Calculated properties

HfAl [Cmcm, no. 63], native Hf interstitial; RPBE + transition-state theory with r2SCAN vibrations (remark: the same calculation in r2SCAN missed its lab check on diffusion in compounds; its lowest form is Hf on Al's site plus Al interstitial); log10 of the defect's own diffusion coefficient in cm²/s at 300 °C (along a) -14.3
Al vacancy on the Al-terminated (210) surface of CsCl-type RhAl, ideal cut, lowest-energy termination; PBEsol + transition-state theory with r2SCAN vibrations (remark: the same calculation in r2SCAN missed its lab check on pure metals' adatoms); log10 of the defect's own diffusion coefficient in cm²/s at 300 °C (across [001]) -20.4; log10 of the surface mass-transport diffusivity δD in cm³/s at 100 °C (across [001], stoichiometric crystal) -44.1; log10 of the surface mass-transport diffusivity δD in cm³/s at 300 °C (across [001], stoichiometric crystal) -31.6; log10 of the surface mass-transport diffusivity δD in cm³/s at 400 °C (across [001], stoichiometric crystal) -28.2
Ni vacancy on Al-terminated D513 Ni2Al3(10-10), ideal cut, lowest-energy termination; RPBE + transition-state theory with r2SCAN vibrations (remark: the same calculation in r2SCAN missed its lab check on pure metals' adatoms; its lowest form is Al vacancy plus Al on Ni's site; a lower path may exist); log10 of the defect's own diffusion coefficient in cm²/s at 300 °C (across [010]) -20.8
Cu adatom on (100)-oriented C2/m CuAl with a mixed Al/Cu top layer, ideal cut, lowest-energy termination, cell with β = 125°; PBEsol + transition-state theory with r2SCAN vibrations (remark: the same calculation in r2SCAN missed its lab check on pure metals' adatoms; a lower form of the defect may exist; this ideal face wouldn't be stable in equilibrium); log10 of the defect's own diffusion coefficient in cm²/s at 300 °C (along [0-10]) -5.5; log10 of the surface mass-transport diffusivity δD in cm³/s at 100 °C (along [0-10], stoichiometric crystal) -25.2; log10 of the surface mass-transport diffusivity δD in cm³/s at 300 °C (along [0-10], stoichiometric crystal) -20.1; log10 of the surface mass-transport diffusivity δD in cm³/s at 400 °C (along [0-10], stoichiometric crystal) -18.7
Os<sub>2</sub>Al<sub>3</sub> [I4/mmm, no. 139], Os–vacancy pair on the Al sublattice; PBEsol + transition-state theory with r2SCAN vibrations (remark: the same calculation in r2SCAN missed its lab check on diffusion in compounds; its lowest form is Os vacancy plus 2 × Os on Al's site; uses lower magnetic states in which it wasn't relaxed); log10 of the defect's own diffusion coefficient in cm²/s at 300 °C (in the basal plane) -16.0
Ti atom adsorbed on the Si/Ti-terminated (001) surface of C49 TiSi<sub>2</sub>, ideal cut; r2SCAN + transition-state theory with r2SCAN vibrations (remark: this method missed its lab check on pure metals' adatoms; its lowest form is Ti on Si's site plus Si adatom; uses lower magnetic states in which it wasn't relaxed; this ideal face wouldn't be stable in equilibrium); log10 of the defect's own diffusion coefficient in cm²/s at 300 °C (along [100]) -13.9; log10 of the surface mass-transport diffusivity δD in cm³/s at 100 °C (along [100], stoichiometric crystal) -48.6; log10 of the surface mass-transport diffusivity δD in cm³/s at 300 °C (along [100], stoichiometric crystal) -34.7; log10 of the surface mass-transport diffusivity δD in cm³/s at 400 °C (along [100], stoichiometric crystal) -30.9
Al vacancy on Al/Y-terminated D019 Al3Y(0001), ideal cut; r2SCAN + transition-state theory with r2SCAN vibrations (remark: this method missed its lab check on pure metals' adatoms; this ideal face wouldn't be stable in equilibrium); log10 of the defect's own diffusion coefficient in cm²/s at 300 °C -8.7; log10 of the surface mass-transport diffusivity δD in cm³/s at 100 °C (stoichiometric crystal) -25.5; log10 of the surface mass-transport diffusivity δD in cm³/s at 300 °C (stoichiometric crystal) -19.8; log10 of the surface mass-transport diffusivity δD in cm³/s at 400 °C (stoichiometric crystal) -18.3
RhSi [Pnma, no. 62], vacancy on the Rh sublattice; RPBE + transition-state theory with r2SCAN vibrations (remark: the same calculation in r2SCAN missed its lab check on diffusion in compounds; a lower path may exist); log10 of the defect's own diffusion coefficient in cm²/s at 300 °C (along c) -26.6
Al<sub>3</sub>Zr [Pm-3m, no. 221], native Al interstitial; r2SCAN + transition-state theory with r2SCAN vibrations (remark: this method missed its lab check on diffusion in compounds; the barrier is too low for transition-state theory); log10 of the defect's own diffusion coefficient in cm²/s at 300 °C -2.6
LuSi [Cmcm, no. 63], Lu–Si vacancy pair; PBEsol + transition-state theory with r2SCAN vibrations (remark: the same calculation in r2SCAN missed its lab check on diffusion in compounds); log10 of the defect's own diffusion coefficient in cm²/s at 300 °C (along c) -12.3
Cu<sub>3</sub>Al [Pmmn, no. 59], vacancy on the Al sublattice, with the a axis shorter than b; r2SCAN + transition-state theory with r2SCAN vibrations (remark: this method missed its lab check on diffusion in compounds; its lowest form is Cu vacancy plus Cu on Al's site); log10 of the defect's own diffusion coefficient in cm²/s at 300 °C (along c) -37.2
Al<sub>8</sub>Mo<sub>3</sub> [C2/m, no. 12], native Al interstitial, cell with β = 101°; RPBE + transition-state theory with r2SCAN vibrations (remark: the same calculation in r2SCAN missed its lab check on diffusion in compounds; the path runs obliquely to this direction); log10 of the defect's own diffusion coefficient in cm²/s at 300 °C (along c) -13.8
Ta<sub>2</sub>Si [I4/mcm, no. 140], vacancy on the Ta sublattice; RPBE + transition-state theory with r2SCAN vibrations (remark: the same calculation in r2SCAN missed its lab check on diffusion in compounds); log10 of the defect's own diffusion coefficient in cm²/s at 300 °C (in the basal plane) -26.7
ScAl [Pm-3m], Sc vacancy; RPBE + transition-state theory with r2SCAN vibrations (remark: the same calculation in r2SCAN missed its lab check on diffusion in compounds); log10 of the defect's own diffusion coefficient in cm²/s at 300 °C -12.4
Ru<sub>2</sub>Si [Pnma, no. 62], Ru–Si vacancy pair; RPBE + transition-state theory with r2SCAN vibrations (remark: the same calculation in r2SCAN missed its lab check on diffusion in compounds; its lowest form is 2 × Ru vacancy plus Ru on Si's site; a lower path may exist); log10 of the defect's own diffusion coefficient in cm²/s at 300 °C (along a) -17.8
TaSi<sub>2</sub> [P6<sub>2</sub>22, no. 180], vacancy on the Ta sublattice; r2SCAN + transition-state theory with r2SCAN vibrations (remark: this method missed its lab check on diffusion in compounds; a lower path may exist); log10 of the defect's own diffusion coefficient in cm²/s at 300 °C (along c) -47.2
the Al vacancy on Al/Nb-terminated D022 Al3Nb(112), ideal cut; r2SCAN + transition-state theory with r2SCAN vibrations (remark: this method missed its lab check on pure metals' adatoms; its lowest form is Nb vacancy plus Nb on Al's site; uses lower magnetic states in which it wasn't relaxed); log10 of the defect's own diffusion coefficient in cm²/s at 300 °C (along [11-1]) -16.8; log10 of the surface mass-transport diffusivity δD in cm³/s at 100 °C (along [11-1], stoichiometric crystal) -52.8; log10 of the surface mass-transport diffusivity δD in cm³/s at 300 °C (along [11-1], stoichiometric crystal) -37.4; log10 of the surface mass-transport diffusivity δD in cm³/s at 400 °C (along [11-1], stoichiometric crystal) -33.2
adatom of silicon on the Si-terminated (10-11) facet of NbSi<sub>2</sub> (C40), top atoms shifted to the lowest form found in the cut's own cell; RPBE + transition-state theory with r2SCAN vibrations (remark: the same calculation in r2SCAN missed its lab check on pure metals' adatoms; a lower path may exist; this form of the face wouldn't be stable in equilibrium); log10 of the defect's own diffusion coefficient in cm²/s at 300 °C (across [010]) -6.6
Ni5Al3 [Cmmm], Ni vacancy, with the a axis shorter than b; PBEsol + transition-state theory with r2SCAN vibrations (remark: the same calculation in r2SCAN missed its lab check on diffusion in compounds); log10 of the defect's own diffusion coefficient in cm²/s at 300 °C (along b) -14.0
Al adatom on Al-terminated θ-CuAl2(110), top atoms shifted to the lowest form found in the cut's own cell; RPBE + transition-state theory with r2SCAN vibrations (remark: the same calculation in r2SCAN missed its lab check on pure metals' adatoms); log10 of the defect's own diffusion coefficient in cm²/s at 300 °C (across [1-11]) -4.9; log10 of the surface mass-transport diffusivity δD in cm³/s at 100 °C (across [1-11], stoichiometric crystal) -18.2; log10 of the surface mass-transport diffusivity δD in cm³/s at 300 °C (across [1-11], stoichiometric crystal) -15.3; log10 of the surface mass-transport diffusivity δD in cm³/s at 400 °C (across [1-11], stoichiometric crystal) -14.5
Si adatom on the Si/Zr-terminated (111) surface of CrB-type ZrSi, ideal cut, lowest-energy termination; r2SCAN + transition-state theory with r2SCAN vibrations (remark: this method missed its lab check on pure metals' adatoms; the path runs obliquely to this direction); log10 of the defect's own diffusion coefficient in cm²/s at 300 °C (along [1-10]) -10.8; log10 of the surface mass-transport diffusivity δD in cm³/s at 100 °C (along [1-10], stoichiometric crystal) -28.8; log10 of the surface mass-transport diffusivity δD in cm³/s at 300 °C (along [1-10], stoichiometric crystal) -22.5; log10 of the surface mass-transport diffusivity δD in cm³/s at 400 °C (along [1-10], stoichiometric crystal) -20.7
Al adatom on Au-terminated fluorite AuAl2(100), ideal cut, lowest-energy termination; RPBE + transition-state theory with r2SCAN vibrations (remark: the same calculation in r2SCAN missed its lab check on pure metals' adatoms; its lowest form is 2 × Al vacancy plus 3 × Al adatom; may not be converged with the cell's size; this ideal face wouldn't be stable in equilibrium); log10 of the defect's own diffusion coefficient in cm²/s at 300 °C -8.9
single Cu adatom on the fcc Cu (110) surface, ideal cut; PBEsol + transition-state theory with r2SCAN vibrations (remark: the same calculation in r2SCAN missed its lab check); log10 of the defect's own diffusion coefficient in cm²/s at 300 °C (across [-110]) -5.1; log10 of the surface mass-transport diffusivity δD in cm³/s at 100 °C (across [-110]) -19.9; log10 of the surface mass-transport diffusivity δD in cm³/s at 300 °C (across [-110]) -16.2; log10 of the surface mass-transport diffusivity δD in cm³/s at 400 °C (across [-110]) -15.2
W<sub>5</sub>Si<sub>3</sub> [I4/mcm, no. 140], vacancy on the W sublattice; PBEsol + transition-state theory with r2SCAN vibrations (remark: the same calculation in r2SCAN missed its lab check on diffusion in compounds); log10 of the defect's own diffusion coefficient in cm²/s at 300 °C (along c) -25.1